Simulation summary

* 4H-SiC(0001) surface with each topmost Si atom terminated by one H atom, etch step (*C)3Si• + ClF3(g) → (*C)3SiF + ClF2(g) (the dangling bond taking F from ClF3), periodic slab with a lateral area of 0.98 nm²: r2SCAN+rVV10 (remark: on the hexagonally stacked one of this polytype's two terraces) energy of the highest occupied state of the initial slab, referenced to vacuum -5.37 eV, lowest unoccupied level of the slab relative to the vacuum level before reaction -3.63 eV
* SiO2(101) (α-cristobalite) with 2.4 trimethylsiloxy groups and 2.4 OH per nm², reaction O-H* + AlMe3 → O-AlMe2* + CH4 (first ligand exchange), periodic cell with a 1.63 nm² cross section: r2SCAN+rVV10 vacuum-referenced highest occupied level of the reacted slab once any volatile product has desorbed -6.25 eV, position of the reacted slab's lowest empty electronic state relative to E_vac after release of any product gas -0.85 eV, net change over the step in the simulation cell's out-of-plane dipole (positive outwards, initial surface to final surface, any gas-phase product removed) 0.15 e Å
* Br-terminated Si(100)-(2×1) (one Br per dimer atom), etch step (*Si)2SiBr2 + H2O(g) → (*Si)SiBr2(OH) + *SiH (H2O breaking the Si-Si back bond; once the site has reacted with 1 Br2), periodic slab with a lateral area of 1.18 nm²: r2SCAN+rVV10 (remark: includes the strain of a crowded layer; its k-points omit Γ, so the gap may be too wide; one ligand starts as a bridge to another atom) energy of the highest occupied state of the initial slab, referenced to vacuum -5.82 eV, lowest unoccupied level of the slab relative to the vacuum level before reaction -4.41 eV
* hydroxylated monoclinic HfO2 (-111) with terminal and bridging OH densities of 2.3 and 2.3 nm⁻² respectively, reaction O-H* + Si3H8 → O-SiH2(SiH3)* + SiH4 (first ligand exchange), periodic cell with a 1.31 nm² cross section: r2SCAN+rVV10 energy of the slab's highest occupied state with respect to vacuum prior to reaction -7.02 eV, slab LUMO energy relative to vacuum before the reaction step -2.18 eV, outward dipole moment of the cell at the transition state relative to the unreacted surface -0.24 e Å, transition-state Hirshfeld charge of the reacting oxygen atom -0.25 e
* (OH + H)/Ge(100)-(2×1) (one pair on each dimer, every OH on the same side of the row), etch step (*Ge)2(*GeH)Ge(OH) + HF(g) + HF(g) → (*Ge)2(*GeH)GeF + HF(g) + H2O(g) (HF replacing OH, with a second HF as the proton's relay), at the Ge that loses its 1.80 Å bond, starting from O at 1.80 Å and Ge at 2.44, 2.45, 2.52 Å, 1.28 nm² surface cell: r2SCAN+rVV10 (remark: its k-points omit Γ, so the gap may be too wide) energy of the highest occupied state of the initial slab, referenced to vacuum -5.08 eV, lowest unoccupied level of the slab relative to the vacuum level before reaction -3.68 eV, vacuum-referenced energy of the slab's highest occupied state after reaction and desorption of any volatile product -5.33 eV
* β-Si3N4(0001) with NH2 at 6.0 × 10¹⁴ cm⁻² and NH at 6.0 × 10¹⁴ cm⁻², reaction N-Zr(NH2)(NMe2)2* + NH3 → N-Zr(NH2)2(NMe2)* + HNMe2 (co-reactant's ligand exchange; following N-H* + Zr(NMe2)4 → N-Zr(NMe2)3* + HNMe2 and then N-Zr(NMe2)3* + NH3 → N-Zr(NH2)(NMe2)2* + HNMe2; the grafted Zr is bonded to one NH and one NH2 of the surface), periodic cell with a 1.50 nm² cross section: r2SCAN+rVV10 energy of the slab's highest occupied state with respect to vacuum prior to reaction -4.55 eV, slab LUMO energy relative to vacuum before the reaction step -1.00 eV, outward dipole moment of the cell at the transition state relative to the unreacted surface 0.48 e Å